First-principles data

Q: What does HSE06 on a learned potential's paths give for Cu_i migration in černýite (copper cadmium tin sulfide) (ion charge: 1, path: the easiest)?
A: The migration energy is 0.16 eV.

Task: estimate the HSE06 on a learned potential's paths result for Cu migration by the vacancy mechanism in Cu2(PO4)F (space group C2/c) (charge: 2, path: the easiest).
Answer: migration energy 0.91 eV

Q: What does HSE give for Pd_i migration in zinc blende boron nitride (space group F-43m) (charge state 0)?
A: The 3D migration energy barrier Em is 2.32 eV.

Q: What does HSE give for Cr_i migration in ordered zinc blende In0.5Ga0.5As (space group P-4m2) (charge state +1, unpaired electrons: 5)?
A: The migration energy in the (0 0 1) plane is 0.42 eV.